DFT results

At the HSEsol level, the AgAl7(11-20) surface [R-3m] (4.3 Å thick layer) (remark: doubtful: it includes the strain energy of another functional's geometry) shows a surface energy of 1.12 J/m2.

According to r²SCAN, the V2MoPd(110) surface [P4/mmm] (8.7 Å thick layer) has a surface energy of 2.26 J/m2.

At the r2SCAN+SOC level, the BaPtPdIn2(100) surface [P4/nmm] (9.5 Å thick layer) (remark: doubtful: it includes the strain energy of another functional's geometry) shows a surface energy of 0.76 J/m2.

As measured, Al (Fm-3m) has a mean surface energy of 1.1 J/m² (300 K, approximate). According to BLYP, the (10-11) surface of hcp Al [P63/mmc] (6.5 Å film) (remark: doubtful: it includes the strain energy of another functional's geometry) has a surface energy of 0.30 J/m2.

According to r²SCAN, the beryllium monoxide(0001) surface [P63/m] (8.3 Å thick layer) has a surface energy of 1.33 J/m2.

At the HSE06 level, the (10-11) surface of Y3Pd3Ag2 [P63/mcm] (4.4 Å film) (remark: doubtful: it includes the strain energy of another functional's geometry) shows a surface energy of 1.10 J/m2.

According to SOGGA, the AgCuAl(001) surface [P21/m] (8.2 Å thick layer) (remark: doubtful: it includes the strain energy of another functional's geometry) has a surface energy of 1.59 J/m2.

At the PET-OMAD-S (machine-learned potential) level, the (11-20) surface of Nb2WTiC4 [R3m] (4.6 Å film) shows a surface energy of 3.33 J/m2.

At the PBEsol level, the ScHf2N3(10-10) surface [P-3m1] (11.0 Å thick layer) shows a surface energy of 3.31 J/m2.

According to PBEsol, the CuInSn2(110) surface [P4/mmm] (4.5 Å thick layer) has a surface energy of 0.54 J/m2.

According to PET-MAD-S 1.6 (machine-learned potential), the PdZn5(010) surface [Cmmm] (17.3 Å thick layer) has a surface energy of 1.19 J/m2.

At the PBEsol level, the HfZr5Ru4(110) surface [P4/mmm] (9.1 Å thick layer) shows a surface energy of 2.08 J/m2.